- NiCuZnAl(110) surface [P4mm], d_slab = 6.1 Å: HISS computed band gap 0.00 eV
- Pb4CdSTe4(11-20) surface [R-3m], d_slab = 6.6 Å: DFT-HSE06 surface energy 0.35 J/m2
- MgRh2Zn3Si2 [P3m1], neutral Zn vacancy defect (next to 4 Rh, 3 Si and 4 Zn), simulation box of 32 atoms: TM density of states within about 0.4 eV of the Fermi level 0.326 states/eV per atom
- Pt3Si [Pnma], (100) surface, 13.8 Å film: HSEsol computed band gap 0.00 eV
- In4PAsBi2 [Amm2]: optPBE-vdW volume 34.1 Å³/atom
- VSnSSe3 [Pm], sheet, 2 layers: r2SCAN+D3(BJ) density of states within about 0.2 eV of the Fermi level 0.341 states/eV per atom
- CuSbS [Pnma], Nb at the Sb position, on 1 of 8 sublattice sites: PBEsol+SOC (remark: doubtful: the moment doesn't fit the electron count, so bands are partly filled on this k-mesh) computed gap between filled and empty levels 0.000 eV
- NaIrS2(10-10) surface [P-3m1], d_slab = 9.4 Å: DFT-r2SCAN electron affinity 4.48 eV